Computed values

[r2SCAN] fcc Cu(111) / 4 atomic planes of fcc Rh(111) / fcc Cu(111) junction, bottom → top, strain ε_max = 3.9%, 0° between close-packed rows, aligned leads (remark: this method missed its lab check; an idealized interface; it has moments that may be an artifact): work of adhesion between the Rh and the upper Cu = 3.64 J m-2
[rev-vdW-DF2] Ti(N(CH3)2)2Cp adsorbed on Si-terminated C49-TiSi2(021) (axes a < c < b) (remark: some starts fell apart, so it may be short-lived): d_min(Ti–Si), adsorbate Ti to surface Si = 2.70 Å, shortest Ti_ads–Ti_surf distance = 2.98 Å, d_min(N–Si), adsorbate N to surface Si = 1.85 Å, r_max(Ti–N), adsorbate-internal bonds = 2.46 Å, r_max(C–N), adsorbate-internal bonds = 1.49 Å, r_max(Ti–C), adsorbate-internal bonds = 2.40 Å
[r2SCAN+rVV10] a-SiCN:H with 39 at.% H (modeled as Si36N22C28H54), reaction Si-CH3 + HCl → Si-Cl + CH4 of one molecule with one Si-CH3 bond, for cleavage of one typical Si–C bond of length 1.87 Å, Si center bound to 4 C, departing C bound to 3 H and 1 Si, angles at C of 111°, 111° and 112° to the bond (remark: not checked against measurements; the glass is a bond-switching model): E(pre-reaction complex) − E(empty glass) − E(free molecule) = -0.61 eV
[DD-PBE0 on HSE06 geometries] quartz (silica) (P3221, #154), Sn incorporated on the Si sublattice complexed with a vacancy on the O sublattice, charge -1, spin 1/2, about C1 symmetry, nucleus: Si with 3 O at 1.63 to 1.64 Å, 2.7 Å from the atom with the most spin: Voronoi spin population of the atom = 0.309 electrons
[r2SCAN] cadmium telluride (F-43m, #216), tensile axis ∥ [100], all other σij = 0 (remark: past the first instability in r2SCAN): lowest phonon frequency at 32.5% tensile strain (small-supercell wavevectors, translational modes excluded, negative if imaginary) = -1.17 THz, lowest phonon frequency at 35% tensile strain (small-supercell wavevectors, translational modes excluded, negative if imaginary) = -1.93 THz, lowest phonon frequency at 40% tensile strain (small-supercell wavevectors, translational modes excluded, negative if imaginary) = -2.91 THz
[rev-vdW-DF2 on r2SCAN+rVV10 geometries] one Rh atom on free-standing graphene with a divacancy whose 4 rim atoms are each terminated by one H (remark: the same calculation in r2SCAN+rVV10 missed its lab check): maximum binding energy over all sites, relative to the free atom (positive = bound) = 3.35 eV, transition-state energy for penetration relative to the free atom = -2.40 eV, ΔE_min (ref. adatom on pristine sheet) = -1.58 eV, energy at the top of the pass-through path measured from the adatom state on the pristine monolayer = -0.63 eV
[harmonic transition-state theory on r2SCAN+rVV10//rev-vdW-DF2] splitting of CH3CH* into co-products CH3* and CH* on the (111) face of copper (remark: the same calculation in rev-vdW-DF2 missed its lab check on barriers): log10(k1/s⁻¹), forward step, T = 200 °C = -1.1, log10(k1/s⁻¹), forward step, T = 300 °C = 1.3, log10(k1/s⁻¹), forward step, T = 400 °C = 3.0, common logarithm of the rate constant of the back reaction in s⁻¹ per site, at 300 °C and unit coverages = 6.2
[scalar-relativistic r2SCAN] free pair of neutral boron and lanthanum atoms, lowest-energy spin-unrestricted solution found: net number of unpaired electrons at 0.15 Å = 2, net number of unpaired electrons at 0.25 Å = 0.00, net number of unpaired electrons at 0.3 Å = 0.00, net number of unpaired electrons at 0.35 Å = 0.00, net number of unpaired electrons at 0.4 Å = 0.00, net number of unpaired electrons at 0.45 Å = 0.00
[PBEsol + Boltzmann transport with a constant mean free path] B11 TiAu (P4/nmm), r2SCAN structure (remark: not checked against measurements): transverse orbital magnetoresistance ratio averaged over three axes for field times mean free path of 100 T nm = 0.27 %, transverse orbital magnetoresistance ratio averaged over three axes for field times mean free path of 1000 T nm = 16 %, orbital Δρ/ρ (B ∥ I, three-axis average, Bℓ = 100 T nm) = 0.12 %, orbital Δρ/ρ (B ∥ I, three-axis average, Bℓ = 1000 T nm) = 5.4 %
[r2SCAN+rVV10] TiO2:Be,F (rutile, 1 Be_Ti + 2 F_O in 8 f.u.), lowest-energy configuration in the search, zero-stress geometry, symmetry Cm (remark: not checked against measurements): average Ti–ligand bond length = 1.943 Å, minimum Ti bond distance d_min = 1.819 Å, effective coordination number (ECN) of titanium = 5.8, maximum Ti displacement from the ideal position = 0.12 Å, average Be–ligand bond length = 1.567 Å, minimum Be bond distance d_min = 1.539 Å
[RPBE ΔSCF on r2SCAN+rVV10 geometries] Al(111) (clean surface), Cl atom (in Cl2MoO; bonded to Mo, and to Al of the surface) of the adsorbed product of the step MoO2Cl2 → MoOCl2* + O*, surface concentration Γ = 0.91 nm⁻² (remark: its lab check passed, but had no case like this; the product may have lower forms): Cl 2p3/2 core-level binding energy relative to EF (calibrated against one experimental peak) = 198.83 eV
[r2SCAN + Boltzmann transport] Mg2Ni3P (R-3m, #166) (remark: this method missed its lab check): electron mean free path λ along a at 295 K, from the ρλ product and the phonon-limited resistivity = 6.51 nm, c-axis electron mean free path at 295 K, ρλ/ρph = 6.40 nm, current-weighted electron mean free path along the a axis at 295 K = 7.63 nm, λe along c (current-weighted, T = 295 K) = 6.97 nm